First-principles data

Formula & Space group & Case & Method & Surface energy σ [J m⁻²] \\
\hline
chalcopyrite ZnSnN2 & I-42d & (110) surface, ending in ZnSnN2 over ZnSnN2 & r2SCAN & 1.69 \\
U2O2Cl5 & Cmmm & (100) surface, ending in 2 Cl over U2O2Cl & r2SCAN & 0.13 \\
(001)-oriented MgB$_2$S$_4$O$_{16}$ surface & #15 & O-terminated, with SO beneath & r2SCAN & 0.41 \\
(10$\bar{1}$0)-oriented HfMoP surface & #189 & Hf-terminated, with P beneath & r2SCAN & 2.38 \\
MnSiN2 & Pna21 & (100) surface, ending in N over MnSi & r2SCAN & 1.96 \\
(001)-oriented orthorhombic Ca$_2$Ge surface & - & Ca-terminated, with Ge beneath & r2SCAN & 0.72 \\
(10$\bar{2}$)-oriented Sm$_2$OS$_2$ surface & #14 & S-terminated, with Sm beneath & r2SCAN & 0.81 \\
chalcopyrite AgGaSe2 & I-42d & (102) surface, ending in Se over Ag2Ga2Se2 & r2SCAN & 0.39 \\
(001)-oriented ZrS surface & #129 & S-terminated, with Zr beneath & r2SCAN & 0.35 \\
(001)-oriented Ca$_3$Au$_2$Ga$_4$ surface & #12 & CaGa-terminated, with Au beneath & r2SCAN & 0.89 \\
La3CuO2S3 & Pnma & (101) surface, ending in S over La and S & r2SCAN & 0.78 \\
(001)-oriented GeS surface & #51 & S-terminated, with Ge beneath & r2SCAN+rVV10 & 0.08 \\
Na4CoO4 & P-1 & (10-1) surface, ending in Na over NaO & r2SCAN+U & 0.57 \\
(110)-oriented Ta$_2$MoO$_6$ surface & #12 & O-terminated, with O and Ta beneath & r2SCAN & 1.04 \\
(100)-oriented orthorhombic BaCu$_2$S$_2$ surface & - & Ba-terminated, with S beneath & r2SCAN & 0.69 \\
sillimanite (Al$_2$SiO$_5$) & #62 & (210)-oriented surface, terminated by half a layer of AlO, with half a layer of O, half a layer of O, half a layer of SiO$_2$, half a layer of Al, half a layer of SiO$_2$, half a layer of O, half a layer of O, AlO, Al, half a layer of AlO and O beneath & r2SCAN & 1.37 \\
(101)-oriented Mn$_6$Ga$_2$C surface & #123 & terminated by half a layer of Mn, with MnGa beneath & r2SCAN & 1.78 \\
(10$\bar{1}$0)-oriented hcp Dy surface & #194 & Dy-terminated, with Dy beneath & r2SCAN & 1.10 \\
monoclinic CsHSO4 & - & (010) surface, ending in half a plane of O over O & r2SCAN & 0.18 \\
(10$\bar{1}$0)-oriented Hf$_5$Al$_3$N surface & #193 & Al-terminated, with Hf beneath & r2SCAN & 1.91 \\
Sr3ZnRhO6 & R-3c & (11-20) surface, ending in 2 Sr over 2 O & r2SCAN & 1.04 \\
(110)-oriented rock-salt LaS surface & #225 & LaS-terminated, with LaS beneath & r2SCAN+rVV10 & 1.30 \\
L12 MnZn3 & Pm-3m & (110) surface, ending in half a plane of Zn over MnZn & r2SCAN & 1.29 \\
BaRh2B2 & I4/mmm & (103) surface, ending in Rh over B & r2SCAN & 1.35 \\
(10$\bar{1}$)-oriented C$_{13}$H$_{14}$Cl$_2$N$_2$Pb surface & #11 & Pb-terminated, with 2 H beneath & r2SCAN+rVV10 & 0.19 \\
(110)-oriented SrIrSi$_2$ surface & #63 & Sr-terminated, with Si beneath & r2SCAN & 1.04 \\
(100)-oriented NbV$_2$S surface & #63 & NbV$_2$S-terminated, with NbV$_2$S beneath & r2SCAN & 2.35 \\
Sr3Tl5 & Cmcm & (111) surface, ending in Sr over Sr and 2 Tl & r2SCAN & 0.49 \\
Cr2TeO6 & P42/mnm & (001) surface, ending in half a plane of TeO2 over CrO2 & r2SCAN+U & 1.77 \\
(011)-oriented La$_2$SnO$_2$S$_3$ surface & #62 & La-terminated, with S beneath & r2SCAN & 0.66 \\
(101)-oriented YTi$_2$Al$_4$ surface & #139 & terminated by 2 Al, with Ti beneath & r2SCAN & 1.65 \\
(101)-oriented tetragonal Zr$_2$Fe surface & - & Zr-terminated, with Fe beneath & r2SCAN & 1.78 \\